DFT results

compound  symmetry  functional  result
SrCa8Rh2  C2/m  r2SCAN meta-GGA  Rh 4d orbital occupancy per atom 9.1; occupied Rh 4d band center relative to the Fermi level -1.91 eV
cubic IrEuK2O6  No. 225  HSE06 hybrid DFT  calculated band gap Eg 0.42 eV
rhombohedral yttrium formate  No. 160  r2SCAN meta-GGA  shear modulus 37.8 GPa; Young's modulus E 99.7 GPa; ν 0.32; ρ 3.03 g/cm³; inverse volume compressibility 90.7 GPa; universal anisotropic index 0.32
L10 PtPd  -  r2SCAN meta-GGA  bulk elastic modulus 223 GPa
orthorhombic C5H4N6O4  No. 29  r2SCAN+rVV10  ΔE_hull 594 meV per atom; E_coh 4.64 eV per atom; ρ 1.75 g/cm³
tetragonal AgCu3Ba2Sb4  No. 115  r2SCAN+rVV10  ε2 at 3 eV excluding the intraband (Drude) term 16; ε2 at 5 eV excluding the intraband (Drude) term 7.4
monoclinic Li2Rb2P2S6  No. 12  r2SCAN+rVV10  ΔHf -1.03 eV per atom
Ra2AuInO4  P4/mmm  r2SCAN meta-GGA  electron density-of-states effective mass 0.28 m_0; Nc at 300 K 3.8e+18 cm⁻³; energy separation to the next conduction band 2.62 eV; hole effective mass mp* 3.0 m_0; hole DOS effective mass 9.0 m_0; valence band effective density of states Nv at 300 K 6.8e+20 cm⁻³